Calculated properties

## Sr2MgSnS5 (Cmc21)
r2SCAN + spin-orbit coupling results
hole-band spin splitting: 5 meV
valence-band spin-splitting coefficient α: 0.20 eV Å
conduction band spin-splitting energy: 0.00 meV
conduction-band spin-splitting constant α: 0.06 eV Å

## AgAu (Pmma)
r2SCAN results
volume-normalized absorption cross section of a small nanosphere in water (400–700 nm): 35 μm²/μm³
volume-normalized absorption cross section of a small nanosphere in water (700–1350 nm): 1.1 μm²/μm³

## Ca12Au6Al (Im-3)
r2SCAN results
electric field gradient (EFG) Vzz at calcium nuclei: 1.57 ×10²¹ V/m²
η of the EFG at Ca: 0.83
Ca quadrupolar coupling magnitude: 1.55 MHz
position of the highest-frequency peak in the calcium NQR spectrum: 0.307 MHz
electric field gradient (EFG) Vzz at aluminum nuclei: 0.00 ×10²¹ V/m²

## YCrIrO6 (P-31c)
r2SCAN results
site-averaged Cr spin moment (incl. induced contributions): 2.36 μB
site-averaged Ir spin moment (incl. induced contributions): 2.31 μB

## NaTbP2S6 (P-1)
r2SCAN results
elastic stiffness constant C24: -4.5 GPa
elastic stiffness constant C25: 1.9 GPa
elastic stiffness constant C26: -2.9 GPa
elastic stiffness constant C34: -9.4 GPa
elastic stiffness constant C35: 2.7 GPa
elastic stiffness constant C36: 2.4 GPa

## ScPd6In (P4/mmm)
r2SCAN results
first-neighbor distance r(Pd–In): 2.81 Å
shortest Pd–Pd bond length: 2.81 Å
first-neighbor distance r(Sc–Pd): 2.81 Å

## Hf4SnSiC2 (P-6m2)
r2SCAN results
bulk elastic modulus: 159 GPa

## Pd6Au3Zn (P21/m)
r2SCAN results
average volume of palladium atoms by Bader partitioning: 15.4 Å^3
average volume of gold atoms by Bader partitioning: 17.3 Å^3
average volume of zinc atoms by Bader partitioning: 11.0 Å^3

## Sr2LaNbN4 (Pmn21)
HSE06 results
calculated Eg: 2.71 eV

## Ti3IrTe6 (R-3)
r2SCAN results
atomic volume: 24.5 Å³/atom

## Ca3VI8 (R-3m)
r2SCAN+U+rVV10 results
first-neighbor distance r(V–I): 2.92 Å
first-neighbor distance r(Ca–I): 3.10 Å

## Nb2Mo8Ga (C2/m)
r2SCAN results
bare intraband plasma frequency ħω_p: 3.68 eV
minimum unscreened ħω_p over polarizations: 3.08 eV
lowest plasmon energy: 11.92 eV
−ε1/ε2 at 633 nm: 0.09
solar absorptance of an opaque sample: 34 %
luminous transmittance of a 10 nm thick film: 13 %

## CaY2Ag3 (P-3m1)
r2SCAN results
E_f: -0.30 eV/atom

## Nb5WMo6 (Immm)
r2SCAN results
imaginary part of the interband dielectric function at 0.5 eV: 40
imaginary part of the interband dielectric function at 0.75 eV: 34
imaginary part of the interband dielectric function at 1 eV: 30
imaginary part of the interband dielectric function at 1.25 eV: 31
imaginary part of the interband dielectric function at 1.5 eV: 32
imaginary part of the interband dielectric function at 2 eV: 20

## Ca2MgAu2Ga3 (Cm)
r2SCAN results
reflectance at a wavelength of 450 nm: 58 %
reflectance at a wavelength of 550 nm: 55 %
reflectance at a wavelength of 633 nm: 55 %
reflectance at a wavelength of 650 nm: 55 %

## KBaY(BO3)2 (R3m)
r2SCAN results
atomic volume: 13.7 Å³/atom